DFT results

* In4Bi3SbS4 in P1: r²SCAN+rVV10 ΔE_mix vs. C2/m InSbS and C2/m InBiS -0.244 meV atom⁻¹